Simulation summary

r²SCAN with spin–orbit coupling predicts that KCaCuCl4 (space group No. 11) has a valence spin splitting of 0.00 meV, a valence spin splitting coefficient α of 0.00 eV Å, a conduction spin splitting of 0.00 meV and a conduction spin splitting coefficient α of 0.00 eV Å.
r²SCAN gives BiSbCl6 (space group No. 1) a r2SCAN gap without the coupling of 2.94 eV.
r²SCAN predicts that Sc2Ag3Ga2 (space group No. 65) has an energy of formation of -0.35 eV/atom.
r²SCAN predicts that NbNiIr (space group P63/mmc) has a mean Bader basin volume (Nb) of 11.9 Å³, a mean Bader basin volume (Ni) of 11.7 Å³ and a mean Bader basin volume (Ir) of 18.4 Å³.
r²SCAN predicts that LaCo2Si4 (space group No. 62) has a unscreened plasma energy of free electrons of 2.49 eV, a least unscreened plasma energy over polarisations of 1.36 eV, a lowest plasmon of 16.49 eV, a sunlight absorbed by an opaque piece of 49 %, a daylight through a 10 nm film of 20 % and a width of hyperbolic range of 0.00 eV.
r²SCAN predicts that Ni3GeAs (space group Pmmn) has a plasma frequency of 4.44 eV, a rms Fermi velocity of 4.36 ×10⁵ m/s, a resistivity times mean free path of 11.9 ×10⁻¹⁶ Ω m², a lowest plasma frequency of 3.62 eV, a highest plasma frequency of 5.52 eV and a resistivity times mean free path along best axis of 8.30 ×10⁻¹⁶ Ω m².
r²SCAN+rVV10 gives Cs10Po4S (space group No. 87) a volume of 57.4 Å³/atom.
r²SCAN predicts that ZrNiPdAl (space group P63mc) has an interband ε2 (0.5 eV) of 26, an interband ε2 (0.75 eV) of 33, an interband ε2 (1 eV) of 22, an interband ε2 (1.25 eV) of 15, an interband ε2 (1.5 eV) of 14 and an interband ε2 (2 eV) of 13.